First-principles data

At the r2SCAN+rVV10 level, ferroelectric t-BaTiO3(001) (P4mm) between (001)-oriented palladium plates with no voltage across them (17 cation planes thick, ending in BaO, fcc Pd strained to fit the film, abrupt single-domain model, at the interface that the polarization points toward) (remark: not checked against measurements) shows an areal number density of film Ba to electrode Pd contacts of 31.8 per nm², a minimum distance between Ba in the film and Pd in the electrode of 2.97 angstrom and an average contact length d_avg from barium in the film to palladium in the electrode of 3.78 angstrom.